With r²SCAN, we obtain for Ru₅Co₂Ni in R3̄m, No. 166 a formation enthalpy of 0.3 eV per atom.
With GGA-PBEsol, we obtain for Pb₂CdSnTe₄ in I4/mmm, No. 139 a formation enthalpy of -0.3 eV per atom.